First-principles data

When a Zn atom (bonded to 4 O; 3.20 Å from the defect) at two interstitial H from a split H2 (charge 0; as one H on metal and a hydroxyl; the metals nearest to either H are Zn at 1.9 Å, In at 1.9 Å, Ga at 2.4 Å, In at 2.5 Å and Zn at 3.2 Å) in InGaZnO$_4$ in a low-density amorphous state at 4.75 g/cm³ is calculated with HSE06 on r2SCAN geometries (remark: such values missed their lab check; a learned potential made the glass), the C_Q (e²qQ/h) of ⁶⁷Zn is 34.8 MHz.